Calculated properties

crystal, symmetry, case, theory, remark, result
cubic diamond (carbon), -, "interstitial Al atom, charge state +2, 1 unpaired electron, free-carrier scattering neglected, defect concentration 1 × 10²⁰ cm⁻³", PBEsol (partly with r²SCAN force constants) + T-matrix and Boltzmann transport, "the same calculation in r2SCAN missed its lab check on dopants that give free carriers; leaves out scattering by the defect's spin or reorientation; from a small supercell, whose images affect the defect strongly", phonon thermal conductivity at room temperature including only the defect's force-constant perturbation and not its mass 662 W/mK
4H-SiC, P63mc, "B on Si's site, 4H polytype, hexagonal (h) Si site, charge -1, no free-carrier scattering, 1e20 defects/cm³, averaged over directions", HSE06 (partly with r²SCAN force constants) + T-matrix and Boltzmann transport, the same calculation in r2SCAN missed its lab check on dopants that give free carriers; the defect's scattering is probably a little low, phonon thermal conductivity at room temperature with defect-induced force-constant changes but no mass difference 420 W/mK
ZB indium phosphide, -, "Nb substituting for In, defect charge +2, carrier-phonon scattering not included", HSE06 (partly with r²SCAN force constants) + T-matrix and Boltzmann transport, "the same calculation in r2SCAN missed its lab check on dopants that give free carriers; the defect's scattering is probably a little low; from a small supercell, whose images affect the defect strongly", lattice thermal conductivity at room temperature for a defect concentration of 1 × 10¹⁷ cm⁻³ 71.5 W/mK; lattice thermal conductivity at room temperature for a defect concentration of 1 × 10¹⁸ cm⁻³ 69.2 W/mK; lattice thermal conductivity at room temperature for a defect concentration of 1 × 10¹⁹ cm⁻³ 54.5 W/mK; lattice thermal conductivity at room temperature for a defect concentration of 1 × 10²⁰ cm⁻³ 25.6 W/mK; lattice part of the thermal conductivity at room temperature with 1 × 10²¹ defects per cm³ 10.5 W/mK
periclase (magnesium oxide), -, "Pb substituting for Mg, charge q = 0, n_def = 1×10²⁰ cm⁻³", r²SCAN + T-matrix and Boltzmann transport, this method missed its lab check, lattice thermal conductivity κL at room temperature for a boundary mean free path of 20 nm 15.6 W/mK; lattice thermal conductivity κL at room temperature for a boundary mean free path of 100 nm 22.8 W/mK; lattice thermal conductivity κL at room temperature for a boundary mean free path of 1000 nm 28.2 W/mK
c-silicon, -, "substitutional S atom, charge state +1, 1 unpaired electron, free-carrier scattering neglected, defect concentration 1 × 10²⁰ cm⁻³", HSE06 (partly with r²SCAN force constants) + T-matrix and Boltzmann transport, "the same calculation in r2SCAN missed its lab check on dopants that give free carriers; leaves out scattering by the defect's spin or reorientation; from a small supercell, whose images affect the defect strongly", lattice thermal conductivity κL at room temperature for a boundary mean free path of 20 nm 13.3 W/mK; lattice thermal conductivity κL at room temperature for a boundary mean free path of 100 nm 23.9 W/mK; lattice thermal conductivity κL at room temperature for a boundary mean free path of 1000 nm 33.5 W/mK
indium gallium zinc oxide (ZnInGaO4), R3m, "vacancy on the O sublattice, direction-averaged, neutral defects on Ga1In3-coordinated oxygen sites of the ordered structure", HSE06 (partly with r²SCAN force constants) + T-matrix and Boltzmann transport, "the same calculation in r2SCAN missed its lab check; the real, disordered material conducts heat much less well; a lower structure may have been missed; this charge state may not be the stable one", lattice thermal conductivity at room temperature for a defect concentration of 1 × 10¹⁷ cm⁻³ 25.4 W/mK; lattice thermal conductivity at room temperature for a defect concentration of 1 × 10¹⁸ cm⁻³ 25.2 W/mK; lattice thermal conductivity at room temperature for a defect concentration of 1 × 10¹⁹ cm⁻³ 23.9 W/mK; lattice thermal conductivity at room temperature for a defect concentration of 1 × 10²⁰ cm⁻³ 18.4 W/mK; lattice part of the thermal conductivity at room temperature with 1 × 10²¹ defects per cm³ 9.80 W/mK
alpha-alumina, -, "F substituting for O, charge state -1, off-site F (interstitial–vacancy-like), free-carrier scattering neglected, defect concentration 1×10²⁰ cm⁻³, directionally averaged", PBEsol (partly with r²SCAN force constants) + T-matrix and Boltzmann transport, the same calculation in r2SCAN missed its lab check on dopants that give free carriers; the defect's scattering is probably a little low, phonon thermal conductivity at room temperature with defect-induced force-constant changes but no mass difference 24.5 W/mK
beta-silicon nitride, P63/m, "Ga substituting for Si, charge state -1, free-carrier scattering neglected, defect concentration 1 × 10²⁰ cm⁻³", HSE06 (partly with r²SCAN force constants) + T-matrix and Boltzmann transport, the same calculation in r2SCAN missed its lab check on dopants that give free carriers; the defect's scattering is probably a little low; this method makes the pure crystal's conductivity far too high, lattice thermal conductivity perpendicular to the c axis at room temperature 74.3 W/mK; κph(300 K) along c 133 W/mK